ThZnSi [P63/mmc] | r²SCAN | lowest principal value of ρe-ph at room temperature from the r2SCAN functional 17.35 uOhm cm | r2SCAN electrical resistivity anisotropy ratio (max/min) 1.39 | phonon contribution to the resistivity at 77 K (Ziman formula, r2SCAN meta-GGA) 3.16 uOhm cm | temperature coefficient of the phonon-limited resistivity at room temperature in r2SCAN 0.36 % per K | r2SCAN Drude scattering time τ at room temperature 30.5 fs | ħω_p (r²SCAN) 2.90 eV
ScZr2NbC4 [I4/mmm] | r²SCAN | lowest principal value of ρe-ph at room temperature from the r2SCAN functional 31.69 uOhm cm | r2SCAN electrical resistivity anisotropy ratio (max/min) 1.29 | phonon contribution to the resistivity at 77 K (Ziman formula, r2SCAN meta-GGA) 4.57 uOhm cm | phonon-limited TCR at room temperature 0.43 % per K | r2SCAN Drude scattering time τ at room temperature 12.7 fs | ħω_p (r²SCAN) 3.21 eV
MoTc2Si [Fm-3m] | r²SCAN | lowest principal value of ρe-ph at room temperature from the r2SCAN functional 28.23 uOhm cm | r2SCAN electrical resistivity anisotropy ratio (max/min) 1 | phonon contribution to the resistivity at 77 K (Ziman formula, r2SCAN meta-GGA) 3.86 uOhm cm | temperature coefficient of the phonon-limited resistivity at room temperature in r2SCAN 0.37 % per K | r2SCAN Drude scattering time τ at room temperature 8.9 fs | ħω_p (r²SCAN) 4.41 eV
MgAg2In [Fm-3m] | r²SCAN | lowest principal value of ρe-ph at room temperature from the r2SCAN functional 6.08 uOhm cm